DFT results

With DFT-r2SCAN, we obtain for AuSbTi6 in Pm-3 a N(EF) including spin-orbit coupling of 0.71 per eV per atom.
With r2SCAN+rVV10 shifted to the HSE06 gap, we obtain for La2SeS2 in P-3m1 a long-wavelength refractive index of 2.52, an electronic contribution to the dielectric constant of 6.35, a n(589 nm) of 2.69, a Δn(λ → ∞) of 0.047, a Δn at 589 nm of 0.051 and a Vd of 11.
With DFT-r2SCAN, we obtain for NbTa4W3 in Pmmm a bulk modulus of 238 GPa.
Calculations on YCrF6 in Fm-3m with r2SCAN+U yield a number of 4d electrons per yttrium atom in filled states of 0.9, an occupied Y 4d band center relative to the valence band maximum of -4.09 eV, a number of 3d electrons per chromium atom in filled states of 3.8, an occupied Cr 3d band center relative to the valence band maximum of -2.01 eV, a number of 2p electrons per fluorine atom in filled states of 5.6 and an occupied F 2p band center relative to the valence band maximum of -3.53 eV.
Calculations on Cu2NiO4 in C2/m with r2SCAN+U yield an effective mass of electrons of 1.60 m_e.
Calculations on Au9Ca2Ga3 in C222 with DFT-r2SCAN yield an electric field gradient Vzz at Ca of 0.32 ×10²¹ V/m², a (Vxx − Vyy)/Vzz at the Ca site of 0.01, an unsigned quadrupole coupling constant (QCC) of Ca of 0.318 MHz and a highest Ca NQR frequency of 0.068 MHz.
Calculations on K3NaS8U3 in R-3m with r2SCAN+rVV10 yield a heat of formation of -1.72 eV/atom.
With DFT-r2SCAN, we obtain for Ag2GaZn9 in P4/mmm a L* of 93, a CIE a* of 4, a colour coordinate b* of 3 and a chroma C* of 5.
Calculations on Cs2PbYbCl6 in Fm-3m with r2SCAN+rVV10 yield an electric field gradient Vzz at Cs of 0.00 ×10²¹ V/m², an electric field gradient Vzz at Pb of 0.00 ×10²¹ V/m², an electric field gradient Vzz at Yb of 0.00 ×10²¹ V/m², an electric field gradient Vzz at Cl of 5.06 ×10²¹ V/m², a (Vxx − Vyy)/Vzz at the Cl site of 0.00 and an unsigned quadrupole coupling constant (QCC) of Cl of 10.0 MHz.
Calculations on ordered Rb0.5K1.5MgSn in Pm with DFT-r2SCAN yield a r2SCAN-calculated gap in the absence of spin-orbit effects of 0.39 eV.
With DFT-r2SCAN, we obtain for AuTiZn in P63/mmc a magnitude of the spin contribution to the titanium magnetic moment in the presence of SOC of 0.55 Bohr magnetons.
Calculations on BaFeMn2O9Si2 in C2 with r2SCAN+U yield a μ0M of 0.25 T.
With DFT-r2SCAN, we obtain for MnNiRuSi in F-43m an elastic tensor component C11 of 302 GPa, an elastic tensor component C12 of 178 GPa and an elastic tensor component C44 of 118 GPa.
With r2SCAN+U, we obtain for F6TlW in P-1 a Curie–Weiss temperature of -0.17 K.
Calculations on AlIr2Sr2 in C2/c with DFT-r2SCAN yield an unscreened Drude plasma energy of 2.69 eV, a lowest bare plasma energy over all polarisations of 2.29 eV, a position of the lowest plasmon resonance of 10.99 eV, an opaque-surface solar absorptance α_sol of 52 %, a visible light transmission (VLT) through a 10 nm film of 30 % and a bandwidth of hyperbolic dispersion of 0.00 eV.
Calculations on Au8In2Sb in C2/m with DFT-r2SCAN yield an Au 5d projected DOS at the Fermi level (states/eV per Au atom) of 0.078, an In 5s projected DOS at the Fermi level (states/eV per In atom) of 0.097, an In 5p projected DOS at the Fermi level (states/eV per In atom) of 0.35, a Sb 5s projected DOS at the Fermi level (states/eV per Sb atom) of 0.031 and a Sb 5p projected DOS at the Fermi level (states/eV per Sb atom) of 0.56.